Calculations on polar o-Hf₀.₅Zr₀.₅O₂ with 3.12% of the cations replaced by Ca and 1.56% of the O sites left vacant as compensation ((111) layer under equibiaxial strain of -2%, one Zr₁₆Hf₁₅CaO₆₃ special quasi-random cell, domain-wall-free polarization reversal through the tetragonal phase) with LDA (remark: the same calculation in r2SCAN+rVV10 missed its lab check; the tetragonal structure is distorted; real films switch at far lower fields) yield an ideal coercive field from the steepest point of the switching energy profile, forward of 9.1 MV/cm and an E_c,int from the path's maximum slope, backward direction of 7.5 MV/cm.
Calculations on Pca2₁ HfO₂ with Al on 3.12% and Nb on 3.12% of the cation sites (stress-free, single Hf₃₀AlNbO₆₄ special quasirandom structure, collective polarization reversal through the nonpolar tetragonal intermediate) with r²SCAN (remark: the same calculation in r2SCAN+rVV10 missed its lab check; the tetragonal structure is distorted; real films switch at far lower fields) yield an ideal coercive field from the steepest point of the switching energy profile, forward of 14.5 MV/cm and an E_c,int from the path's maximum slope, backward direction of 13.7 MV/cm.
With PBEsol, we obtain for B-doped wurtzite GaN with B on 4.17% of cation sites (biaxially strained (+3%) (0001) film, single Ga₄₆B₂N₄₈ SQS, coherent polarization reversal through the layered hexagonal phase) (remark: the same calculation in r2SCAN+rVV10 missed its lab check; real films switch at far lower fields) an ideal coercive field from the steepest point of the switching energy profile, forward of 34.5 MV/cm and an E_c,int from the path's maximum slope, backward direction of 34.7 MV/cm.
With LDA, we obtain for Y-doped wurtzite GaN with Y on 8.33% of cation sites (biaxially strained (+3%) (0001) film, single Ga₄₄Y₄N₄₈ SQS, coherent polarization reversal through the layered hexagonal phase) (remark: the same calculation in r2SCAN+rVV10 missed its lab check; real films switch at far lower fields) an ideal coercive field from the steepest point of the switching energy profile, forward of 30.8 MV/cm and an E_c,int from the path's maximum slope, backward direction of 30.8 MV/cm.